DFT results

When the complex formed by a chromium interstitial and a boron substitutional (Cr_{i}–B_{Si}) in c-silicon (charge 0, C3v symmetry) is calculated with r2SCAN (remark: further local modes may be missing), the minimum B-Si bond distance at the defect in the 64-site cell with one k-point is 2.067 Å and the net μ_spin is 5 Bohr magnetons.
When the complex formed by a silicon substitutional and a boron substitutional (Si_{Ge}–B_{Ge}) in diamond-cubic germanium in Fd-3m, #227 (at the measured lattice, charge -1, C3v symmetry) is calculated with r2SCAN, the defect bond length d_B-Si from a single-k-point calculation in the 64-site supercell is 2.087 Å and the net μ_spin is 0 Bohr magnetons.